Simulation summary

Task: estimate the PBEsol+DMFT result for AlIrCoTi [Pmmm, no. 47].
Answer: largest screened d-shell local moment in the paramagnetic phase 0.517 μB, max. d-shell μ_inst 1.565 μB and mass enhancement m*/m 1.745

Task: estimate the r2SCAN meta-GGA result for Cu2CdMg3 [P4/mmm, no. 123].
Answer: c-axis resistivity–mean free path product 9.291 10⁻¹⁶ Ω m²

Task: estimate the r2SCAN meta-GGA result for GaY3O6 [Cmc21, no. 36] (at 4 gigapascals).
Answer: minimum optical phonon frequency ω_min at the Γ point (imaginary modes negative) 94.72 cm⁻¹

Task: estimate the DFT (PBEsol) result for Zn2Cu3Y [Cmmm, no. 65].
Answer: electrical resistivity at 300 K 14 μΩ·cm